HSE06 (VASP, on a learned potential's structure, mesh: 2) predicts that the Si jump along O-Si⁴⁺-O around site 17 (Si-O-Si bond angles of 142° and 165°) in Si(001)/SiO$_2$ interface model A strained by -0.8% has a migration barrier of 1.22 eV.
HSE06 (CP2K, on relaxed structures) gives C migration along the NH–Si⁴⁺–O path (NH replacing O) at the Si(001)/SiO$_2$ interface (model A, around site 30, Si–O–Si angles of 161° and 154°) an energy change in the hop of 1.76 eV.
LDA (CP2K, on a learned potential's structure, mesh ang: 28, transmission mesh ang: 130) gives a Σ27(115) boundary in copper a specific resistance of 0.083 fΩ m².
r2SCAN predicts that a Σ27(115) CSL boundary in copper with an interstitial O atom in void 1 has a segregation energy per defect of -0.91 eV, a boundary energy of -0.0800 J/m² and an excess volume of 0.574 Å.
the mean of r²SCAN and BEEF-vdW predicts that oxygen on a monolayer of Co on Co on Ni(111) has a O adsorption energy at 1/4 ML of -2.57 eV and an energy of swapping the top two layers under oxygen of 0.00 eV/atom.
CCSD(T) (PySCF, jul-cc-pV(D+d)Z) gives HF attack at the (HO)$_2$Si site of the hydrogen-terminated Si$_2$O$_2$ ring a reaction energy of -1.528 eV.
HSE06 + spin-orbit coupling predicts that Sb_Si at the a-Ti$_{0.50}$Si$_{0.50}$/Si contact (plane 2, site 1, 4 Si neighbours, sample 14) has a segregation energy from the bulk of -0.61 eV and a shift of the electron barrier of -0.02 eV.
r²SCAN (VASP, relaxed) predicts that the B-for-Ge substitution in the amorphous layer of the Ti$_{0.50}$(Si,Ge)0.50/Si$_{0.5}$Ge$_{0.5}$ junction (wide sample 9, site 5, local environment: 2 Ti, 2 Ge, 2 Si) has a segregation energy from the bulk of 0.08 eV, a shift of the electron barrier of 0.012 eV and a volume added by the dopant of -11.9 Å³.
HSE06 gives the He hop via Si(0)-Si(I)-O (entry 28, Si-Si distance 2.34 Å, Si-O-Si angle 133°) in model B of the Si(110)-SiO$_2$ interface a formation energy relative to the atom in crystalline Si of -1.23 eV, an energy change in the hop of 0.430 eV and a migration barrier of 0.48 eV.
HSE06 (VASP, on relaxed structures, arrangements: 3, test path: True) gives selenium diffusing along the 126° Si(IV)-O-Si(IV) linkage (no. 16) in model F of amorphous SiO$_2$ a migration barrier of 0.0900 eV.
CCSD(T) (Psi4, basis: cc-pV(T+d)Z) gives the insertion SiH$_2$ + H$_3$Si–SiH$_2$CH$_3$ → H$_3$Si–SiH$_2$–SiH$_2$CH$_3$ a reaction energy of -221.89 kJ/mol.
CCSD(T) (PySCF, jul-cc-pV(D+d)Z) predicts that the elimination of CF$_2$ from F$_3$Si-CF$_3$ has a barrier of 1.169 eV.
r²SCAN (our DFT code, on VASP's structure, k points: 4) gives Se in a void on the film side of the a-Ti$_{0.50}$(Si,Ge)0.50/Si$_{0.5}$Ge$_{0.5}$ interface (sample 3, site 1, coordinated by 1 Ti, 4 Ge and 4 Si) a segregation energy from the bulk of -1.60 eV and a shift of the electron barrier of 0.092 eV.
HSE06 (VASP, on a learned potential's structure) gives the silicon jump along the CH$_2$-Si⁴⁺-O linkage in model A of the interface between (001) silicon and SiO$_2$ (CH$_2$ in place of one oxygen atom, around site 7, Si-O-Si bond angles of 131° and 134°) a migration barrier of 1.02 eV.
LDA (Quantum ESPRESSO, on a learned potential's structure) gives the Mo Σ5(210) grain boundary with S at interstitial site 1 a segregation energy per defect of -2.54 eV and a boundary energy of 0.26 J/m².
HSE06 + spin-orbit coupling gives Ga_Si at the a-Ni$_{0.50}$Si$_{0.50}$/Si contact (plane 3, site 3, 4 Si neighbours, sample 4) a segregation energy from the bulk of -0.36 eV and a shift of the electron barrier of 0.431 eV.
r²SCAN (our DFT code, on VASP's structure, k points: 4, spin orbit: False) predicts that Sn for Si in plane 2 (site 1, with 4 Si as neighbours) at a contact of amorphous Mo0.33Si0.67 on Si, sample 2 has a segregation energy from the bulk of -0.07 eV and a shift of the electron barrier of -0.084 eV.
kinetic Monte Carlo on BEEF-vdW (VASP) predicts that oxygen on Zr(0001), after 4.33 L of O2 at 450 K has an oxygen coverage of 0.52 ML.
r2SCAN gives a Σ = 9 (114) CSL boundary in copper containing an interstitial S atom at site 1 and O in place of the loosely packed host atom an excess volume of 0.970 Å and a specific resistance of 0.96 fΩ m².
r²SCAN (our DFT code, four layers) gives oxygen chemisorbed on a one-atom-thick rhodium overlayer on the (111) face of platinum at -1.3 percent strain a O adsorption energy at 1/4 ML of -2.68 eV and a change in work function at 1/4 ML of 0.38 eV.
HSE06 (our DFT code, unrelaxed) predicts that the Sb-for-Ge substitution in the amorphous layer of the Ti$_{0.50}$(Si,Ge)0.50/Si$_{0.5}$Ge$_{0.5}$ junction (wide sample 4, site 6, local environment: 5 Ti, 1 Ge, 1 Si) has a segregation energy from the bulk of -1.26 eV and a shift of the electron barrier of -0.009 eV.
r²SCAN (our DFT code, free layers: 2, k points: 12, layers: 4) predicts that O$_2$ on the clean (111) surface of nickel has a O2 dissociation barrier of 0.00 eV, a O2 dissociative adsorption energy of -4.73 eV and a work function before O2 arrives of 4.92 eV.
HSE06 + spin-orbit coupling gives interstitial Se in the amorphous film of an a-Ti$_{0.50}$Si$_{0.50}$/Si contact (site 2, 2 Ti and 6 Si neighbors, sample 1) a segregation energy from the bulk of -2.13 eV and a shift of the electron barrier of 0.05 eV.
BEEF-vdW (VASP, free layers: 2, k points: 12, layers: 4) predicts that O/Re(0001) at +1.5% strain has a O adsorption energy at 1/4 ML of -3.50 eV and a upright O vibration at 1/4 ML of 513 cm⁻¹.